Computed values

DFT (LDA) run on Sc,Nb-codoped polar orthorhombic ZrO2 (Pca2₁) with 12.5% Sc and 12.5% Nb on the cation sites, fully relaxed, one Zr24Sc4Nb4O64 special quasirandom structure (SQS), single-domain, x_1 along the long axis and x_3 along P, with P referenced to fluorite (remark: not checked against measurements) finished: elastic tensor component C11 = 384 GPa, elastic tensor component C22 = 382 GPa, elastic tensor component C33 = 365 GPa, elastic tensor component C23 = 128 GPa, elastic tensor component C13 = 117 GPa, elastic tensor component C12 = 154 GPa
transition-state theory on HSE06-D3(BJ)//r²SCAN+rVV10 run on amorphous HfO2 with 6.7 OH per nm², reaction [C6H13S]* + HfCp(NMe2)3 → NMe2* + [C6H13S]Hf(C5H5)(NMe2)2 (HfCp(NMe2)3 = (cyclopentadienyl)tris(dimethylamido)hafnium) at a full inhibitor layer of hexanethiol (bound by HexSH + OH* → C6H13S* + H2O; 4.2 per nm²), less one molecule per cell,, 1.19 nm² cell, gas at 10 Pa (remark: not checked against measurements; from a constrained structure, not a true saddle; one patch of a glass that a learned potential made; with estimated vibrations) finished: activation energy of the reaction from the adsorbed state, from the local Arrhenius slope at 250 °C = 1.69 eV, log10 of the forward rate constant from the adsorbed state (s⁻¹) at 250 °C = -8.2, log10(k_−1/s⁻¹) for the reverse step at 250 °C = -3.5, log10 of the reactive uptake coefficient at 250 °C = -19.4